Compound & Symmetry & Functional & Real dielectric function ε1(633 nm) & Imaginary part of the dielectric constant at a wavelength of 633 nm \\
\hline
Sc4Ir2ZnGa & No. 166 & r2SCAN meta-GGA & -0.65 & 8.6 \\
LaPd2BiSb & P4/nmm & r2SCAN meta-GGA & 0.89 & 14 \\
Pt2RhTe6 & No. 162 & r2SCAN+rVV10 & -1.1 & 27 \\
SrMnC & No. 129 & r2SCAN+rVV10 & -2.1 & 10 \\
Mg3Al & Imm2 & r2SCAN meta-GGA & -34 & 14 \\
MgTi8S16 & P-3m1 & r2SCAN+rVV10 & 7.6 & 12 \\
CoRh2 & No. 129 & r2SCAN meta-GGA & -25 & 30 \\
La2PdAu & No. 11 & r2SCAN meta-GGA & -3.9 & 12 \\
La4IrSn2 & No. 12 & r2SCAN meta-GGA & 3.2 & 18 \\
Hf2AgAu & No. 99 & r2SCAN meta-GGA & 8.0 & 21 \\
MnRh4In3 & No. 123 & r2SCAN meta-GGA & 0.87 & 20 \\
NiPdSn4 & P4/mmm & r2SCAN meta-GGA & -12 & 35 \\
ZrMoN2 & Pnma & r2SCAN meta-GGA & 12 & 13 \\
HfNiPtIn & No. 216 & r2SCAN meta-GGA & 2.3 & 14 \\
Y2RhPt5 & No. 55 & r2SCAN meta-GGA & 8.5 & 15 \\
SrRuN3 & No. 10 & r2SCAN meta-GGA & -1.7 & 15 \\